Hf4BiAsP2 in P-6m2, (11-20) facet, 7.5 Å film
functional: HISS
density of states N(E) averaged over approximately E_F ± 0.2 eV: 0.389 states/eV per atom

PtPd3Cu3 in R-3, neutral palladium-on-platinum antisite defect, 28-atom cell, from the pure elements
functional: r2SCAN
formation enthalpy: 0.10 eV

YPt5As in P4/mmm, neutral Pt vacancy (10-fold site), 28-atom cell, from the pure elements
functional: LDA
formation enthalpy: 1.33 eV

Ni2Cu3Al5 in Cm
functional: PBEsol
formation energy from the elements: -0.39 eV atom⁻¹

Y3CuSnS7 in P6_3, bismuth-for-sulfur substitution (site 1 of 3), 1 in 14
functional: r2SCAN+D3(BJ)-ATM
total spin magnetic moment of the cell: 1 Bohr magnetons
largest on-site spin moment: 0.275 Bohr magnetons

Ca2Ga2O5 in Ima2, antimony-for-calcium substitution, 1 in 8
functional: HSE06
calculated largest energy gap near the Fermi level: 3.298 eV
calculated occupied-unoccupied gap: 0.000 eV

Pt10CdSbSi2 in I4/mmm
functional: rev-vdW-DF2
density of states N(E) averaged over approximately E_F ± 0.4 eV: 0.324 states/eV per atom

ordered W0.5Mo0.5S1.5Se0.5 in Cm, sheet, 2 layers
functional: GW (G₀W₀@r2SCAN)
calculated E_g^dir: 1.904 eV

MgGaAlSe2S2 in C2
functional: HSE06
average bond length from S to its 3 closest atoms: 2.340 Å

PtTe in R-3m, selenium-for-platinum substitution, 1 in 14
functional: HSE06
density of states N(E) averaged over approximately E_F ± 0.4 eV: 0.374 states/eV per atom

RbAuI4O12 in P1, neutral Au interstitial, 36-atom cell
functional: LDA
total spin magnetic moment of the cell: 1 Bohr magnetons
largest on-site spin moment: 0.468 Bohr magnetons

Ge2HfTiO6 in R3m, (11-20) surface, 11.2 Å film
functional: HISS
valence band maximum below the vacuum level: 4.98 eV

Ca2Au3Zn6 in P-62m, (10-10) facet, 6.6 Å film
functional: HSE06
calculated bandgap: 0.00 eV

Li7TaO6 in R3, iron-for-lithium substitution (site 1 of 3), 1 in 28
functional: SOGGA11-X
calculated occupied-unoccupied gap: 3.236 eV
total spin magnetic moment of the cell: 3 Bohr magnetons
largest on-site spin moment: 2.980 Bohr magnetons

wurtzite HgTe
functional: Stillinger-Weber (force field)
VRH shear modulus G: 14.44 GPa
Hill Young's modulus E_H: 38.89 GPa
C11: 62.66 GPa
C12: 33.64 GPa
C13: 30.60 GPa
C33: 65.70 GPa
observed: HgTe (F-43m): shear modulus = 14.6 GPa (290 K, Hill average from single-crystal stiffnesses), Young's modulus = 39.4 GPa (290 K, Hill average from single-crystal stiffnesses)

half-Heusler ZrNiGe in F-43m, (1 1 0) facet, 4.1 Å film
functional: r2SCAN+rVV10
calculated bandgap: 0.30 eV